First-principles data

Task: estimate the harmonic transition-state theory on optB88-vdW//rev-vdW-DF2 result for the elementary step SiI3OC(CH3)(CHC(CH3)(O))* → SiI2OC(CH3)(CHC(CH3)(O))* + I* over the Co/Si-terminated CoSi2(110) slab (remark: the same calculation in rev-vdW-DF2 missed its lab check on barriers; a lower, chelated state may have been missed; the saddle has no imaginary mode on a rigid slab).
Answer: log10 of the rate constant of the forward reaction in s⁻¹ at 200 °C 10.8, log10 of the rate constant of the forward reaction in s⁻¹ at 300 °C 11.1 and log10 of the rate constant of the forward reaction in s⁻¹ at 400 °C 11.4

Task: estimate the harmonic transition-state theory on rev-vdW-DF2 result for the ALD surface step MoCl4* + Al* → MoCl3* + AlCl* on Mo(110) with 14.3 nm⁻² of preadsorbed Al (1.12 nm² cell) (remark: this method missed its lab check on clean surfaces' barriers; it may split as it lands; the barrier may be too low, as DFT didn't follow the whole path; may be too fast, as any rise to the separated fragments isn't counted).
Answer: log10 of the forward reaction rate per site in s⁻¹ at unit coverages and 200 °C 5.8, log10 of the forward reaction rate per site in s⁻¹ at unit coverages and 300 °C 7.1 and log10 of the forward reaction rate per site in s⁻¹ at unit coverages and 400 °C 8.0

Q: What does harmonic transition-state theory on rev-vdW-DF2 give for the reaction Ru(cod)(CO)3* → Ru(cyclo[CCH2CH2CHCHCH2CH2CH])(CO)3* + H* on Ru(0001) precovered with 10.1 H per nm² (1.59 nm² cell, cod: 1,5-cyclooctadiene) (remark: this method missed its lab check on clean surfaces' barriers; a bond is so stretched that an adsorbate may be little more than its pieces; a ligand is bound by another atom than usual; the barrier may be far too high, as the path may not begin at the reactant's lowest pose; the search may have missed a lower arrangement of the layer; only an estimate, as no saddle converged; may be too fast, as any rise to the separated fragments isn't counted)?
A: The log10 of the rate constant of the forward reaction in s⁻¹ at 200 °C is 9.9, the log10 of the rate constant of the forward reaction in s⁻¹ at 300 °C is 10.5 and the log10 of the rate constant of the forward reaction in s⁻¹ at 400 °C is 10.9.

Task: estimate the harmonic transition-state theory on optB88-vdW//rev-vdW-DF2 result for Rh(1,5-cyclooctadiene)* → Rh(cyclo[CCH2CH2CHCHCH2CH2CH])* + H* on the Rh(100) surface (cod: 1,5-cyclooctadiene) (remark: the same calculation in rev-vdW-DF2 missed its lab check on barriers).
Answer: log10 of the rate constant of the forward reaction in s⁻¹ at 200 °C 7.9, log10 of the rate constant of the forward reaction in s⁻¹ at 300 °C 8.6, log10 of the rate constant of the forward reaction in s⁻¹ at 400 °C 9.1 and log₁₀(k_−1/s⁻¹), reverse step, per site with θ = 1 for each reacting adsorbate, T = 300 °C 7.5

Q: What does harmonic transition-state theory on r2SCAN+rVV10//rev-vdW-DF2 give for *TiCl2 + *H → *TiCl + *HCl on the mixed Si/Ti-terminated Ti5Si3(0001) surface (remark: the same calculation in rev-vdW-DF2 missed its lab check on barriers; run without spin, with rev-vdW-DF2's change with spin added; the program warned about an electronic state; the path's real top is probably higher; probably too high; only an estimate, as no saddle converged)?
A: The log10 of the forward reaction rate per site in s⁻¹ at unit coverages and 200 °C is -26.4, the log10 of the forward reaction rate per site in s⁻¹ at unit coverages and 300 °C is -19.1, the log10 of the forward reaction rate per site in s⁻¹ at unit coverages and 400 °C is -13.9 and the log₁₀(k_−1/s⁻¹), reverse step, per site with θ = 1 for each reacting adsorbate, T = 300 °C is 9.4.

Q: What does harmonic transition-state theory on r2SCAN+rVV10//rev-vdW-DF2 give for the reaction Zr(CH3NCH2)(N(CH3)2)* → Zr(N(CH3)2)* + CH3NCH2* on Al-terminated D023-ZrAl3(110) (remark: the same calculation in rev-vdW-DF2 missed its lab check on barriers)?
A: The log10 of the rate constant of the forward reaction in s⁻¹ at 200 °C is -3.0, the log10 of the rate constant of the forward reaction in s⁻¹ at 300 °C is 0.0, the log10 of the rate constant of the forward reaction in s⁻¹ at 400 °C is 2.1 and the log₁₀(k_−1/s⁻¹), reverse step, per site with θ = 1 for each reacting adsorbate, T = 300 °C is 8.5.

Q: What does harmonic transition-state theory on optB88-vdW//rev-vdW-DF2 give for the reaction Mo((CH3)3CN)2(N(CH3)2)2* → Mo((CH3)3CN)(N(CH3)2)2* + (CH3)3CN* on Mo/Si-terminated tetragonal MoSi2(110) (remark: the same calculation in rev-vdW-DF2 missed its lab check on barriers)?
A: The log10 of the rate constant of the forward reaction in s⁻¹ at 200 °C is 6.7, the log10 of the rate constant of the forward reaction in s⁻¹ at 300 °C is 7.7, the log10 of the rate constant of the forward reaction in s⁻¹ at 400 °C is 8.4, the log₁₀(k_−1/s⁻¹), reverse step, per site with θ = 1 for each reacting adsorbate, T = 300 °C is -8.6 and the base-10 logarithm of the reactive sticking coefficient at 300 °C is 0.0.

Q: What does harmonic transition-state theory on r2SCAN+rVV10//rev-vdW-DF2 give for the reaction ScCl3* → ScCl2* + Cl* on Sc/Si-terminated ScSi(010) (axes c < a < b) (remark: the same calculation in rev-vdW-DF2 missed its lab check on barriers)?
A: The log10 of the rate constant of the forward reaction in s⁻¹ at 200 °C is 4.8, the log10 of the rate constant of the forward reaction in s⁻¹ at 300 °C is 6.2, the log10 of the rate constant of the forward reaction in s⁻¹ at 400 °C is 7.2, the log₁₀(k_−1/s⁻¹), reverse step, per site with θ = 1 for each reacting adsorbate, T = 300 °C is 10.5 and the base-10 logarithm of the reactive sticking coefficient at 300 °C is 0.0.

Q: What does harmonic transition-state theory on optB88-vdW//rev-vdW-DF2 give for *CH2NH2 → *CH2 + *NH2 on the Si-terminated (110) facet of Mo5Si3 (remark: the same calculation in rev-vdW-DF2 missed its lab check on barriers)?
A: The log10 of the rate constant of the forward reaction in s⁻¹ at 200 °C is 1.8, the log10 of the rate constant of the forward reaction in s⁻¹ at 300 °C is 3.8, the log10 of the rate constant of the forward reaction in s⁻¹ at 400 °C is 5.2 and the log₁₀(k_−1/s⁻¹), reverse step, per site with θ = 1 for each reacting adsorbate, T = 300 °C is -4.6.

Q: What does harmonic transition-state theory on r2SCAN+rVV10//rev-vdW-DF2 give for I loss from AlI3* to give AlI2* and I* on the Al-terminated (001) facet of θ-CuAl2 already covered by 8.2 Cl adatoms per nm² (1.46 nm² cell) (remark: the same calculation in rev-vdW-DF2 missed its lab check on clean surfaces' barriers; the surface itself rearranges; the layer rearranges into a higher form than its reference, and a lower one may exist; may be too fast, as any rise to the separated fragments isn't counted)?
A: The log10 of the rate constant of the forward reaction in s⁻¹ at 200 °C is 1.5, the log10 of the rate constant of the forward reaction in s⁻¹ at 300 °C is 3.5 and the log10 of the rate constant of the forward reaction in s⁻¹ at 400 °C is 4.9.

Task: estimate the harmonic transition-state theory on optB88-vdW//rev-vdW-DF2 result for the reaction (EtCp)* → cyclo[C(CHCH3)CHCHCHCH]* + H* on Al-terminated NiAl(100) (remark: the same calculation in rev-vdW-DF2 missed its lab check on barriers).
Answer: log10 of the rate constant of the forward reaction in s⁻¹ at 200 °C 6.4, log10 of the rate constant of the forward reaction in s⁻¹ at 300 °C 7.5, log10 of the rate constant of the forward reaction in s⁻¹ at 400 °C 8.4 and log₁₀(k_−1/s⁻¹), reverse step, per site with θ = 1 for each reacting adsorbate, T = 300 °C 4.0

Q: What does harmonic transition-state theory on rev-vdW-DF2 give for AlH(CH3)2(a) → Al(CH3)2(a) + H(a) on Al-terminated RuAl(100) predosed to a coverage of 5.6 Cl atoms/nm² (1.07 nm² cell) (remark: this method missed its lab check on clean surfaces' barriers; the barrier may be too high, as the path starts above the reactants' lowest state; the search may have missed a lower arrangement of the layer)?
A: The log10 of the rate constant of the forward reaction in s⁻¹ at 200 °C is 4.3, the log10 of the rate constant of the forward reaction in s⁻¹ at 300 °C is 6.0, the log10 of the rate constant of the forward reaction in s⁻¹ at 400 °C is 7.1, the log₁₀(k_−1/s⁻¹), reverse step, per site with θ = 1 for each reacting adsorbate, T = 300 °C is 4.6 and the base-10 logarithm of the reaction probability per incident gas molecule at 300 °C, if not blocked by the layer is 0.0.

Q: What does harmonic transition-state theory on r2SCAN+rVV10//rev-vdW-DF2 give for HCHO* → HCO* + H* on Ir(111) with 1.9 hfac ligands per nm² preadsorbed (1.61 nm² cell, hfac: hexafluoroacetylacetonate) (remark: the same calculation in rev-vdW-DF2 missed its lab check on clean surfaces' barriers; the saddle is mainly another motion than the bond's breaking)?
A: The log10 of the rate constant of the forward reaction in s⁻¹ at 200 °C is 11.6, the log10 of the rate constant of the forward reaction in s⁻¹ at 300 °C is 11.9, the log10 of the rate constant of the forward reaction in s⁻¹ at 400 °C is 12.0 and the log₁₀(k_−1/s⁻¹), reverse step, per site with θ = 1 for each reacting adsorbate, T = 300 °C is 5.0.

Q: What does harmonic transition-state theory on r2SCAN+rVV10//rev-vdW-DF2 give for the reaction Al(CH2CHCH2)(C2H5)* → Al(CH2CHCH2)* + C2H5* on Al-terminated Ni2Al3(10-11) (remark: the same calculation in rev-vdW-DF2 missed its lab check on barriers; the saddle has no imaginary mode on a rigid slab; the barrier may be too low, as DFT didn't follow the whole path)?
A: The log10 of the rate constant of the forward reaction in s⁻¹ at 200 °C is 3.2, the log10 of the rate constant of the forward reaction in s⁻¹ at 300 °C is 5.1, the log10 of the rate constant of the forward reaction in s⁻¹ at 400 °C is 6.4 and the log₁₀(k_−1/s⁻¹), reverse step, per site with θ = 1 for each reacting adsorbate, T = 300 °C is 4.4.

Q: What does harmonic transition-state theory on r2SCAN+rVV10//rev-vdW-DF2 give for the SiH3CH3* → CH3* + SiH3* step on Si-terminated NbSi2(10-12) already holding 7.8 CH3O* per nm² (1.53 nm² cell) (remark: the same calculation in rev-vdW-DF2 missed its lab check on clean surfaces' barriers; the surface itself rearranges; an adsorbed state may be short-lived; the layer rearranges into a higher form than its reference, and a lower one may exist; only an estimate, as no saddle converged)?
A: The log10 of the rate constant of the forward reaction in s⁻¹ at 200 °C is -15.2, the log10 of the rate constant of the forward reaction in s⁻¹ at 300 °C is -10.9 and the log10 of the rate constant of the forward reaction in s⁻¹ at 400 °C is -7.9.

Q: What does harmonic transition-state theory on r2SCAN+rVV10//rev-vdW-DF2 give for the reaction Ti(N(CH3)2)2Cl2* → Ti(N(CH3)2)Cl2* + N(CH3)2* on Al-terminated γ-TiAl(110) precovered with 7.3 Cl per nm² (1.37 nm² cell) (remark: the same calculation in rev-vdW-DF2 missed its lab check on clean surfaces' barriers; the surface itself rearranges; the layer rearranges into a lower form than its reference; the layer has a lower arrangement that the search missed; counts from the reactant's rearranged layer; the top may be too high, as its layer is in a higher form than the reactant's; the search may have missed a lower arrangement of the layer; may include a further rebuilding of the surface; the layer is metastable; the slab's lower magnetic state isn't used; may be too fast, as any rise to the separated fragments isn't counted)?
A: The log10 of the rate constant of the forward reaction in s⁻¹ at 200 °C is 0.4, the log10 of the rate constant of the forward reaction in s⁻¹ at 300 °C is 1.9 and the log10 of the rate constant of the forward reaction in s⁻¹ at 400 °C is 3.0.

Q: What does harmonic transition-state theory on optB88-vdW//rev-vdW-DF2 give for the reaction Ti(C6H6)2* → Ti(cyclo[CCHCHCHCHCH])(C6H6)* + H* on Si-terminated C54-TiSi2(111) precovered with 1.7 C6H6 per nm² (1.82 nm² cell) (remark: the same calculation in rev-vdW-DF2 missed its lab check on clean surfaces' barriers; the barrier may be too low, as DFT didn't follow the whole path; may be too fast, as any rise to the separated fragments isn't counted)?
A: The log10 of the rate constant of the forward reaction in s⁻¹ at 200 °C is 6.2, the log10 of the rate constant of the forward reaction in s⁻¹ at 300 °C is 7.2 and the log10 of the rate constant of the forward reaction in s⁻¹ at 400 °C is 8.0.

Q: What does harmonic transition-state theory on RPBE//rev-vdW-DF2 give for dissociation of adsorbed SiCH3 into adsorbed CH3 and adsorbed Si on Ni-terminated δ-Ni2Si(100), axes ordered b < a < c, at a PF3 precoverage of 2.9 nm⁻² (1.05 nm² cell)?
A: The log10 of the rate constant of the forward reaction in s⁻¹ at 200 °C is 0.2, the log10 of the rate constant of the forward reaction in s⁻¹ at 300 °C is 2.5, the log10 of the rate constant of the forward reaction in s⁻¹ at 400 °C is 4.1 and the log₁₀(k_−1/s⁻¹), reverse step, per site with θ = 1 for each reacting adsorbate, T = 300 °C is 7.7.

Task: estimate the harmonic transition-state theory on r2SCAN+rVV10//rev-vdW-DF2 result for the elementary step PtO(acac)* → PtO* + acac* over the Pt(111) slab (acac: acetylacetonate) (remark: the same calculation in rev-vdW-DF2 missed its lab check on barriers; may include the slab's own magnetism).
Answer: log10 of the rate constant of the forward reaction in s⁻¹ at 200 °C 0.7, log10 of the rate constant of the forward reaction in s⁻¹ at 300 °C 3.0, log10 of the rate constant of the forward reaction in s⁻¹ at 400 °C 4.7 and log₁₀(k_−1/s⁻¹), reverse step, per site with θ = 1 for each reacting adsorbate, T = 300 °C 7.6

Task: estimate the harmonic transition-state theory on r2SCAN+rVV10//rev-vdW-DF2 result for the reaction Ru(chd)(CO)* → Ru(chd)* + CO* on Ru/Si-terminated CsCl-type RuSi(110) precovered with 14.4 Si per nm² (0.97 nm² cell, chd: 1,3-cyclohexadiene) (remark: the same calculation in rev-vdW-DF2 missed its lab check on clean surfaces' barriers; the surface itself rearranges; the saddle has no imaginary mode on a rigid slab).
Answer: log10 of the rate constant of the forward reaction in s⁻¹ at 200 °C 0.6, log10 of the rate constant of the forward reaction in s⁻¹ at 300 °C 2.7 and log10 of the rate constant of the forward reaction in s⁻¹ at 400 °C 4.1

Q: What does harmonic transition-state theory on optB88-vdW//rev-vdW-DF2 give for the reaction HCHO* → HCO* + H* on Al/Cu-terminated η2-CuAl(001) (axes b < c < a) (remark: the same calculation in rev-vdW-DF2 missed its lab check on barriers)?
A: The log10 of the rate constant of the forward reaction in s⁻¹ at 200 °C is 5.3, the log10 of the rate constant of the forward reaction in s⁻¹ at 300 °C is 6.7, the log10 of the rate constant of the forward reaction in s⁻¹ at 400 °C is 7.6, the log₁₀(k_−1/s⁻¹), reverse step, per site with θ = 1 for each reacting adsorbate, T = 300 °C is 11.1 and the base-10 logarithm of the reactive sticking coefficient at 300 °C is 0.0.

Task: estimate the harmonic transition-state theory on rev-vdW-DF2 result for chlorine loss from adsorbed SiCl2CH2CHCH2 (SiCl2CH2CHCH2* → SiClCH2CHCH2* + Cl*) on the Ni/Si-terminated NiSi(010) slab with bulk axes b < a < c (remark: this method missed its lab check on barriers).
Answer: log10 of the rate constant of the forward reaction in s⁻¹ at 200 °C 9.8, log10 of the rate constant of the forward reaction in s⁻¹ at 300 °C 10.3, log10 of the rate constant of the forward reaction in s⁻¹ at 400 °C 10.7 and log₁₀(k_−1/s⁻¹), reverse step, per site with θ = 1 for each reacting adsorbate, T = 300 °C 8.3